MACE-MPA-0+D3(BJ) (machine-learned potential) gives orthorhombic Sn₄SiGe₃O₁₆ in Pmm2 an incompressibility of 199 GPa.
SevenNet-l3i5 (machine-learned potential) gives monoclinic VWSi₄ in C2/m an incompressibility of 206 GPa.
PET-OMat-S (machine-learned potential) predicts that rhombohedral In₂PSb in R3m has an incompressibility of 44 GPa.
DFT-LDA gives Y3C2Br in P-3m1 an incompressibility of 96 GPa.
PBE+D3 predicts that Sn2GeSi in R3m has an incompressibility of 49 GPa.
PET-MAD-S 1.6 (machine-learned potential) gives trigonal Ti₃CN₂ in P3̄m1 an incompressibility of 252 GPa.
DFT (PBEsol) gives Ti2Pt2GeSi in R3m an incompressibility of 174 GPa.
MACE-MPA-0 (machine-learned potential) predicts that cubic Nb₃W₅ in Im3̄m has an incompressibility of 302 GPa.
DFT (PBE) predicts that trigonal Ti₃Mo₃Al₂C₄ in P3m1 has an incompressibility of 199 GPa.
PET-MAD-S 1.6 (machine-learned potential) gives orthorhombic TaNbN₂ in Imm2 an incompressibility of 272 GPa.
SevenNet-0+D3(BJ) (machine-learned potential) predicts that trigonal MgCd₂Cl₆ in P3̄1m has an incompressibility of 19 GPa.
PBE+D3(BJ) gives orthorhombic GaAlAsSb in Pmm2 an incompressibility of 60 GPa.
DFT (PBEsol) predicts that zinc-blende SiGe has an incompressibility of 81 GPa.
DFT (PBE) gives SnHf2SiO8 in Imm2 an incompressibility of 198 GPa.
PET-OMat-S (machine-learned potential) predicts that rhombohedral Ti₄CrFe₂Ni in R3m has an incompressibility of 168 GPa.
MACE-MPA-0 (machine-learned potential) predicts that orthorhombic NbWGeSi₃ in Amm2 has an incompressibility of 218 GPa.
DFT (PBEsol) gives cubic Sn₄AsP₃ in Pm3̄m an incompressibility of 80 GPa.
DFT (PBE) predicts that rhombohedral W₆Cr₇ in R3̄m has an incompressibility of 283 GPa.
PET-OMAD-S (machine-learned potential) gives orthorhombic WGeSi in Cmmm an incompressibility of 201 GPa.
PBE+D3(BJ) gives 1T-hafnium diselenide in P3̄m1 an incompressibility of 36 GPa.
DFT (PBEsol) predicts that monoclinic SiGeN₂O in P2₁ has an incompressibility of 95 GPa.
GFN1-xTB (tight binding) gives rock-salt silver bromide in Fm3̄m an incompressibility of 55 GPa. When it is measured, the bulk modulus is 40.7 GPa (298 K, adiabatic).
SevenNet-0 (machine-learned potential) gives Sn2Ge3Si3 in P3m1 an incompressibility of 51 GPa.
DFT (PBEsol) predicts that ThAl3 in P63/mmc has an incompressibility of 91 GPa.
GFN1-xTB (tight binding) gives InN in F-43m an incompressibility of 78 GPa. Measurements on InN (wurtzite, P63mc) find a bulk modulus of 125 GPa (X-ray diffraction).
PET-OMat-S (machine-learned potential) predicts that face-centered cubic lithium has an incompressibility of 15 GPa. In the lab, Li (cubic, Im-3m) shows a bulk modulus of 12.13 GPa (298 K).
PET-MAD-S 1.6 (machine-learned potential) gives trigonal SrCaCd₄Sb₄ in P3̄m1 an incompressibility of 41 GPa.
MACE-MPA-0 (machine-learned potential) predicts that Sn2PbO4 in P42/mbc has an incompressibility of 42 GPa.
GFN1-xTB (tight binding) gives orthorhombic Pb₆CdHgSe₂Te₆ in Imm2 an incompressibility of 79 GPa.
PET-OMat-S (machine-learned potential) predicts that Mn3Co in Pm-3m has an incompressibility of 144 GPa.
PET-OMAD-S+D3(BJ) (machine-learned potential) predicts that monoclinic Bi₂SbAsSeTe₅ in Pm has an incompressibility of 47 GPa.
PET-OMat-S (machine-learned potential) predicts that cubic BeAlCo₂ in Fm3̄m has an incompressibility of 184 GPa.